DFT results

Ca5SnS6 (P-3m1) by HSE06+D3 → formation enthalpy -2.13 eV atom⁻¹
Ta4Si3O16 (I-43m) by DFT (r2SCAN) → incompressibility 149 GPa